Computed values

compound & space group & lab value & method & formation enthalpy [eV atom⁻¹] \\
\hline
MgHfO$_2$(OH)$_2$ & #14 & - & r2SCAN+rVV10 & -2.61 \\
LuNbO$_3$ & #2 & - & r2SCAN & -3.19 \\
MgNb2N4 & P4122 & - & r2SCAN & -1.01 \\
ScZrN & #74 & - & r2SCAN & -1.38 \\
Y3AlN4 & Cmcm & - & r2SCAN & -1.67 \\
ErMn$_2$Ge$_2$ & #139 & - & r2SCAN & -0.56 \\
Au2ZrOSe4 & P21/m & - & r2SCAN+rVV10 & -1.02 \\
NiPd$_2$O$_3$ & #8 & - & r2SCAN+U & -0.74 \\
epidote (Ca$_2$FeAl$_2$Si$_3$O$_{12}$(OH)) & - & formation enthalpy = -6462 kJ/mol (epidote, 298 K, equilibrium octahedral order/disorder state) & r2SCAN+U & -3.02 \\
TlNi$_2$Te$_2$ & #139 & - & r2SCAN & -0.19 \\
Cu$_2$HgRuSe$_4$ & #166 & - & r2SCAN+rVV10 & -0.18 \\
FeSnSe$_3$ & #66 & - & r2SCAN+rVV10 & -0.34 \\